Computed values

LDA predicts that a selenium-for-zinc substitution (site 3 of 3) in alpha-P₂Zn₃ (1 in 24) (remark: doubtful: it includes the strain energy of another functional's geometry) has a substitution energy of 1.18 eV.
WC predicts that a sulfur-for-nitrogen substitution in hexagonal MnN₃Sr₃ (P6₃/m) (1 in 12) (remark: doubtful: it includes the strain energy of another functional's geometry) has a substitution energy of -0.06 eV.